Simulation summary

| compound | space group | functional | result |
|---|---|---|---|
| C11H12ClNO4S | P-1, no. 2 | r2SCAN+rVV10 | electron mass (at 8° from a) 4.9 m_e; electron mass (at 8° from the normal to the ac plane) 6.3 m_e; electron mass (normal to the ab plane) 50 m_e |
| MnRb2Br5 | I4mm, no. 107 | r2SCAN+U+rVV10 | electron mass (in the ab plane) 1.8 m_e; electron mass (along c) 30 m_e |
| VCsOF3 | Pbam, no. 55 | r2SCAN+U | electron mass (along c) 3.5 m_e |
| RbCaGaF6 | Imma | r2SCAN | electron mass (along a) 0.55 m_e; electron mass (along c) 0.57 m_e; electron mass (along b) 0.61 m_e |
| LaPb6O7Br | Cmcm, no. 63 | r2SCAN+rVV10 | electron mass (along c) 0.34 m_e; electron mass (along a) 0.36 m_e; electron mass (along b) 0.49 m_e |
| CeLaK2Te4 | P2/m, no. 10 | r2SCAN+rVV10 | electron mass (along b) 12 m_e; electron mass (along a) 29 m_e |
| Ba3Po2Se | P-3m1, no. 164 | r2SCAN+rVV10 | electron mass (in the ab plane) 0.39 m_e; electron mass (along c) 0.40 m_e |
| CsKPdS2 | Imm2 | r2SCAN+rVV10 | electron mass (along a) 0.66 m_e; electron mass (along b) 1.1 m_e; electron mass (along c) 8.8 m_e |
| CrInZnSe4 | Imma, no. 74 | r2SCAN | electron mass (along b) 0.55 m_e; electron mass (along a) 0.96 m_e; electron mass (along c) 2.4 m_e |
| C4H4BrN2O3Rb | P2_1/c, no. 14 | r2SCAN+rVV10 | electron mass (along b) 3.2 m_e; electron mass (at 5° from c) 20 m_e |
| Mn2NbO3(PO4) | Cm | r2SCAN+U | electron mass (at 11° from a) 4.4 m_e; electron mass (at 11° from the normal to the ab plane) 10 m_e; electron mass (along b) 17 m_e |
| BaB2S4 | Cccm | r2SCAN | electron mass (along c) 0.58 m_e; electron mass (along b) 0.65 m_e; electron mass (along a) 0.73 m_e |
| Sr5Ba2B4S13 | C2/c, no. 15 | r2SCAN | electron mass (along c) 2.6 m_e; electron mass (along a) 3.5 m_e; electron mass (along b) 11 m_e |
| SrLaAgTe2S | Cmcm | r2SCAN+rVV10 | electron mass (along a) 0.43 m_e; electron mass (along b) 0.71 m_e; electron mass (along c) 1.0 m_e |
| YS2Cl2 | P-1, no. 2 | r2SCAN+rVV10 | electron mass (at 7° from a) 5.1 m_e; electron mass (at 18° from c) 10 m_e; electron mass (at 18° from the normal to the ac plane) 42 m_e |
| Mn5CrP6O24 | P1, no. 1 | r2SCAN+U | electron mass (at 4° from [1−10]) 0.75 m_e; electron mass (at 4° from [110]) 0.91 m_e |
| Mg5CaCl12 | C2/m, no. 12 | r2SCAN+rVV10 | electron mass (along a) 0.37 m_e; electron mass (along b) 0.37 m_e; electron mass (normal to the ab plane) 0.50 m_e |
| C15H9Cl2NO3 | P-1 | r2SCAN+rVV10 | electron mass (at 31° from [1−1−1]) 1.9 m_e; electron mass (at 12° from [1−11]) 2.9 m_e; electron mass (at 4° from [110]) 4.5 m_e |
| C13H10N2O2 | P-1, no. 2 | r2SCAN+rVV10 | electron mass (at 4° from a) 5.5 m_e; electron mass (at 19° from [1−1−1]) 22 m_e; electron mass (at 13° from [01−1]) 36 m_e |
| NpSeBr | Pmmn, no. 59 | r2SCAN+rVV10 | electron mass (along b) 3.2 m_e; electron mass (along a) 4.0 m_e; electron mass (along c) 40 m_e |
| ReNClF5 | P21/m | r2SCAN+rVV10 | electron mass (along b) 19 m_e |
| NpCrYO6 | P-31c, no. 163 | r2SCAN | electron mass (in the ab plane) 5.6 m_e; electron mass (along c) 15 m_e |
| K3PdCl5 | P4/mbm | r2SCAN+rVV10 | electron mass (in the ab plane) 19 m_e; electron mass (along c) 2.4 m_e |
| GaSe2 | P-1, no. 2 | r2SCAN+rVV10 | electron mass (at 2° from a) 0.17 m_e; electron mass (at 9° from the normal to the ab plane) 0.52 m_e; electron mass (at 10° from the normal to the ac plane) 3.5 m_e |